Simulation summary

Within DFT (PBEsol), TaNbCo4 (P-6m2) (spins ferromagnetic) (remark: doubtful: it includes the strain energy of another functional's geometry) is found to have a formation energy of -0.22 eV/atom.
Within PET-OMAD-S (machine-learned potential), Sn4C3Ge (P-4m2, tetragonal) is found to have a formation energy of 0.69 eV/atom.
HfZrTaN3 (P3m1, trigonal) was studied in PBE+D3(BJ)-ATM+SOC, where its formation energy equals -1.54 eV/atom.
CrTaC2 (R-3m, rhombohedral) was studied in DFT (PBE), where its formation energy equals -0.24 eV/atom.